Calculated properties

C₂H₄ adsorbed on (110)-oriented, Al/Rh-terminated RhAl after prior adsorption of 5.9 AlCl per nm², supercell area of 1.01 nm² / RPBE//rev-vdW-DF2 (remark: the same calculation in rev-vdW-DF2 missed its lab check on clean surfaces) / surface binding energy of the adsorbate, E_b (negative if bound) 0.45 eV / adsorption energy difference from the bare surface (positive if weaker) 0.90 eV
N on O's site with added H near the interface of amorphous HfO2 on amorphous In2O3, 2.3 Å into the amorphous In2O3 from interface 1 / TASK (remark: one site in one model; a metastable level in HSE06; the glass itself may hold the carrier; the passivant doesn't stay bonded at the defect; includes a wider rearrangement of the stack; the same calculation in HSE06 missed its lab check) / (+4/+3) charge transition level above the a-In₂O₃ VBM 0.69 eV / (+3/+2) charge transition level above the a-In₂O₃ VBM 0.76 eV
TiAlN2 [I41/amd], Cl trapped at a vacancy of Al, Cl next to 6 N and 3 Ti and 1 Al, one Ti atom moved from its own site to a site of Al, including the vacancy's formation, Cl taken from Cl2 gas, removed Al referred to the pure element / PBEsol on rescaled r²SCAN geometries (remark: not checked against measurements) / heat of solution without zero-point correction 6.86 eV / solution energy with zero-point vibrational energy (ZPVE) evaluated at the r2SCAN level 6.91 eV
C [Fd-3m, no. 227], H interstitial complexed with a vacancy, spin-polarized, total moment 0 μB at charge state +1 and 1 μB at charge state 0 / r²SCAN + one-dimensional multiphonon theory with HSE06 coupling (remark: may be a broken-symmetry spin state; other routes probably dominate; such values missed their lab check badly, and real capture can be far faster) / direct MPE hole capture cross section at room temperature (initial charge 0) 3.2e-15 cm²